Computed values

1. ZnAs2O4 (space group P21/c): r²SCAN formation energy -1.40 eV per atom
2. Al1 Hf3 Si2 (space group Cmcm): r²SCAN formation energy -0.74 eV per atom